Simulation summary

- wurtzite AlN (P6_3mc), Zn–Li complex (Zn_Al–Li_Al), charge -1, spin 1, about Cs symmetry, nucleus: N with 3 Al at 1.90 to 1.91 Å and 1 Li at 2.23 Å, with the most spin: DFT-HSE06 smallest-magnitude principal value of the ¹⁴N hyperfine tensor -7.53 MHz, ¹⁴N HFC principal value Aii (second largest in magnitude) -7.63 MHz, A(¹⁴N) principal value (largest in magnitude) 45.8 MHz, core-polarization contribution to the ¹⁴N isotropic hyperfine coupling constant -17.5 MHz
- hexagonal BN, N–N complex (N_B–N_B), at the measured lattice, charge -1, spin 1/2, about C1 symmetry, nucleus: N with 1 N at 1.40 Å and 1 B at 1.41 Å, 2.21 Å from the atom with the most spin: DFT-HSE06 (remark: a lower, rearranged state exists) smallest-magnitude principal value of the ¹⁴N hyperfine tensor 36.4 MHz, ¹⁴N HFC principal value Aii (second largest in magnitude) 36.8 MHz, A(¹⁴N) principal value (largest in magnitude) 73.5 MHz, core-polarization contribution to the ¹⁴N isotropic hyperfine coupling constant -11.4 MHz
- α-GaN, vacancy–Zn complex (Vac_N–Zn_Ga), charge +1, spin 1/2, about Cs symmetry, nucleus: N with 4 Ga at 1.90 to 1.98 Å, 1.9 Å from the atom with the most spin, mean of 2 alike: DFT-HSE06 (remark: this charge is never the stable one) smallest-magnitude principal value of the ¹⁴N hyperfine tensor 4.22 MHz, ¹⁴N HFC principal value Aii (second largest in magnitude) 4.24 MHz, A(¹⁴N) principal value (largest in magnitude) 9.33 MHz, core-polarization contribution to the ¹⁴N isotropic hyperfine coupling constant -1.55 MHz